First-principles data

α-cristobalite SiO2(101) with 4.9 single silanols per nm², etch step (*O)3TiF + HF(g) + H2O(g) → (*O)2TiF2···*OH + H2O(g) (HF adding across the Ti-O back bond, with H2O as the proton's relay; Ti in place of the reacting Si atom), 1.63 nm² cell by HSE06-D3(BJ)//r²SCAN+rVV10 (remark: r2SCAN+rVV10 missed its lab check on barriers) => transition state energy ETS referenced to the free reactants -1.17 eV, backward barrier from the surface-bound products 0.15 eV
bare (100) face of TiN, reaction [C4H7O]* + MoF6 → F* + [C4H7O]MoF5* at a full inhibitor layer of butanal (bound by butanal → C4H7O* + ½ H2; 5.6 per nm²), 1.78 nm² cell by optB88-vdW//r²SCAN+rVV10 (remark: not checked against measurements; from a constrained structure, not a true saddle; the top may be a constrained point on the way into the layer) => ΔETS (vs. separated reactants) -0.14 eV
amorphous Al₂O₃ with 7.2 OH/nm², reaction O-H* + Mo(MeCp)(CO)2(NO) → O-Mo(CO)2(NO)* + MeCpH (Mo(MeCp)(CO)2(NO) = dicarbonyl(methylcyclopentadienyl)(nitrosyl)molybdenum) at a full inhibitor layer of acetic acid (bound by AcOH + OH* → C2H3O2* + H2O; 5.4 per nm²), 1.11 nm² cell by HSE06-D3(BJ)//r²SCAN+rVV10 (remark: not checked against measurements; one patch of a glass that a learned potential made; the reference layer relaxed to a lower form; the slab has a lower form) => ΔETS (vs. separated reactants) 2.64 eV, activation barrier relative to the adsorbed state 3.29 eV, transition-state energy difference between the inhibited and uninhibited surfaces (inhibited − uninhibited, each at its best site) 2.43 eV, reaction energy from the separated reactants to the adsorbed products 2.04 eV, net reaction energy with reactants and products at infinite separation 2.27 eV
clean W(110) surface, reaction Mo(CO)6 → Mo(CO)5* + CO* at a full inhibitor layer of butylphosphonic acid (bound by BuPO3H2 → PC4H10O3* + ½ H2; 5.4 per nm²), 1.48 nm² cell by optB88-vdW//r²SCAN+rVV10 (remark: not checked against measurements; a structure isn't fully relaxed; an inhibitor lifts off the surface, over an unknown barrier; from a constrained structure, not a true saddle; includes a rearrangement of the surface; the inhibitors move aside, over an unknown barrier) => ΔETS (vs. separated reactants) 4.85 eV, activation barrier relative to the adsorbed state 5.54 eV, transition-state energy difference between the inhibited and uninhibited surfaces (inhibited − uninhibited, each at its best site) 9.35 eV